Simulation summary

When trigonal Ti3S2Se4 (space group P-3m1) is calculated with rVV10, the ΔH_f is -1.20 eV atom⁻¹.

When monoclinic Ba4PO (space group P2/m) is calculated with optB86b-vdW (remark: doubtful: it includes the strain energy of another functional's geometry), the ΔH_f is -1.26 eV atom⁻¹.